Within LDA, LaBiSc2O6 (P-3m1) (using the LaYSc2O6 cell parameters) is found to have a theoretical band gap of 1.32 eV.